Hf2CN (P2/m), H substituting for N (site 1 of 2), 1 in 6 by SCAN (remark: doubtful: it includes the strain energy of another functional's geometry) -> substitution energy 3.2 eV